{"compound": "tetragonal (P42/nmc) HfO2 with Al on 9.38% of the cation sites and P on 9.38% of the cation sites", "system": "stress-free, one quasi-random Hf26Al3P3O64 cell", "method": "r2SCAN+rVV10", "remark": "the tetragonal cell is distorted, and is tetragonal only on average; the cell is held, and may deform if free", "⟨Z*⟩ of Al [e]": 3.25, "⟨Z*⟩ of Hf [e]": 5.14, "⟨Z*⟩ of P [e]": 4.03, "⟨Z*⟩ of O [e]": -2.43}